{"compound": "La3PAs2(001) slab", "space_group": "No. 71", "system": "19.3 Å thick", "method": "BEEF-vdW", "calculated band gap [eV]": 0.0}
{"compound": "ThK4O4", "space_group": "No. 12", "method": "HSEsol+SOC", "calculated band gap [eV]": 2.5}